Calculated properties

| Compound | experiment | Method | ρ_ab (phonon-limited, 300 K) [μΩ-cm] | Phonon-induced electrical resistivity in the c direction at 300 K [μΩ-cm] | λ | Electronic mean free path at T = 300 K [nm] |
|---|---|---|---|---|---|---|
| hexagonal Pd2Si | resistivity 18.9 μΩ cm (Fe2P type, single crystal, in the basal plane, 298 K), resistivity 13.7 μΩ cm (Fe2P type, single crystal, along c, 298 K) | PBEsol | 22.75 | 16.32 | 0.307 | 10.02 |